According to r2SCAN+U, CaFeO2 [I41/amd] has a ΔE$_f$ of -2.33 eV atom⁻¹.

At the HSE06 hybrid DFT level, Tl$_5$Te$_2$Cl [I4/mcm, no. 140] shows a calculated VBM–CBM gap of 0.45 eV.

According to r2SCAN meta-GGA, LiCrB$_4$ [P6/mmm, no. 191] has a bulk modulus B of 144 GPa.

According to r2SCAN meta-GGA, LiBeH$_2$ [P4/mmm, no. 123] has a cell volume per atom of 7.0 Å³/atom.

According to DFT (PBEsol), Zr$_2$H$_3$ [Ia$\bar{3}$d, no. 230] has a mass density of 6.09 g cm⁻³ and an electronic DOS g(E$_F$) of 0.37 per eV per atom.

According to r2SCAN+rVV10, Cu$_2$SnS$_3$ [Imm2, no. 44] has a ΔE$_f$ of -0.43 eV atom⁻¹. Experimentally, Cu2SnS3 (phase not stated) has a formation enthalpy of -263.79 kJ/mol (298 K, from measured reaction enthalpy plus reference data).

At the r2SCAN meta-GGA level, Zn2MnPI3 [Pmm2] shows a largest local moment of 4.14 Bohr magnetons, a saturation magnetisation μ_0M_s of 0.00 T and a magnetic energy difference ΔE = E$_{other}$ − E$_{FM}$ (lowest-energy other order) of -69 meV per magnetic atom.

At the r2SCAN meta-GGA level, SrRhH$_7$ [C2, no. 5] shows a cell volume per atom of 9.6 Å³/atom.